DFT results

When Ti3Nb3C2As2 (Cm) is calculated with PET-MAD-S 1.6 (machine-learned potential), the ΔH$_{f}$ is -0.9 eV/atom. When Ca$_{2}$Pd$_{3}$ (No. 127) is calculated with r2SCAN+rVV10+SOC (remark: doubtful: it includes the strain energy of another functional's geometry), the ΔH$_{f}$ is -0.6 eV/atom. We ran vdW-DF-C09 on Rh$_{4}$NiPdZn$_{6}$ (No. 139) (remark: doubtful: it includes the strain energy of another functional's geometry) and found that its ΔH$_{f}$ is -0.5 eV/atom. We ran PET-OMat-S (machine-learned potential) on CrFeCo$_{2}$ (No. 12) and found that its ΔH$_{f}$ is 0.0 eV/atom. When ordered Cd$_{0.2}$Zn$_{0.8}$S$_{0.4}$Te$_{0.6}$ (No. 8) is calculated with DFT-r2SCAN, the ΔH$_{f}$ is -0.7 eV/atom. We ran DFT-r2SCAN on Ti3GaC (C2/m) and found that its ΔH$_{f}$ is -0.7 eV/atom. We ran TPSS on ordered Hf$_{0.75}$Zr$_{0.25}$S$_{0.5}$Se$_{1.5}$ (No. 6) (remark: doubtful: it includes the strain energy of another functional's geometry) and found that its ΔH$_{f}$ is -1.4 eV/atom. When SrNiSO$_{2}$ (No. 63) is calculated with DFT-PBEsol, the ΔH$_{f}$ is -1.4 eV/atom. When Nb3AsP2 (Fdd2) is calculated with DFT-PBEsol, the ΔH$_{f}$ is -1.0 eV/atom. When ordered CdTe$_{0.25}$Se$_{0.5}$S$_{0.25}$ (No. 8) is calculated with DFT-r2SCAN, the ΔH$_{f}$ is -0.7 eV/atom. We ran DFT-r2SCAN on ordered YbNi$_{2}$As$_{1.5}$P$_{0.5}$ (No. 38) and found that its ΔH$_{f}$ is -0.8 eV/atom. We ran PET-OMat-S (machine-learned potential) on FeIr$_{2}$Rh (No. 119) and found that its ΔH$_{f}$ is -0.1 eV/atom. We ran DFT (LDA) on YH$_{2}$Cl (No. 191) (remark: doubtful: it includes the strain energy of another functional's geometry) and found that its ΔH$_{f}$ is -1.3 eV/atom. We ran SevenNet-0 (machine-learned potential) on ordered Mg$_{0.4}$Cd$_{0.6}$S$_{0.2}$Te$_{0.8}$ (No. 44) and found that its ΔH$_{f}$ is -0.7 eV/atom. We ran r2SCAN-L on ordered Sn$_{0.5}$Ge$_{0.5}$Pb$_{3}$Se$_{4}$ (No. 8) (remark: doubtful: it includes the strain energy of another functional's geometry) and found that its ΔH$_{f}$ is -0.4 eV/atom. We ran DFT (LDA) on VMo$_{3}$Ga$_{2}$C$_{2}$ (No. 156) (remark: doubtful: it includes the strain energy of another functional's geometry) and found that its ΔH$_{f}$ is -0.3 eV/atom. When NiCu$_{2}$Al (No. 139) is calculated with DFT-r2SCAN, the ΔH$_{f}$ is -0.3 eV/atom. We ran TM on Cu$_{8}$P (No. 139) (remark: doubtful: it includes the strain energy of another functional's geometry) and found that its ΔH$_{f}$ is 0.0 eV/atom. When SrCo2N2 (I4/mcm) is calculated with MACE-MPA-0 (machine-learned potential), the ΔH$_{f}$ is -0.3 eV/atom. We ran DFT (LDA) on MgNi$_{2}$In$_{4}$ (No. 166) (remark: doubtful: it includes the strain energy of another functional's geometry) and found that its ΔH$_{f}$ is -0.1 eV/atom. We ran DFT-PBEsol on IrPTe (No. 61) and found that its ΔH$_{f}$ is -0.5 eV/atom. When Sr$_{4}$S$_{3}$ (No. 166) is calculated with r2SCAN+SOC (remark: doubtful: it includes the strain energy of another functional's geometry), the ΔH$_{f}$ is -2.1 eV/atom. When a sheet of WMoS3Se (Pmc21) (1 layer) is calculated with optB88-vdW (remark: doubtful: it includes the strain energy of another functional's geometry), the ΔH$_{f}$ is -0.8 eV/atom. When YAgPb$_{2}$S$_{4}$ (No. 10) is calculated with MACE-MPA-0 (machine-learned potential), the ΔH$_{f}$ is -0.9 eV/atom.